First-principles data

crystal	system	functional	remark	nearest-neighbor distance from adsorbate Ni to surface Ni [angstrom]	shortest Ni–Si bond length between adsorbate and surface [angstrom]	shortest Cl–Ni bond length between adsorbate and surface [angstrom]	internal Ni-Cl bond length of the adsorbate [angstrom]
NiCl/O-covered δ-Ni₂Si(100) (b < a < c, Ni-terminated, 9.6 O/nm²)	1.05 nm² cell	rev-vdW-DF2	the surface itself rearranges; the layer rearranges into a lower form than its reference; the layer has a lower arrangement that the search missed; may include a further rebuilding of the surface	2.52	2.75	2.32	2.20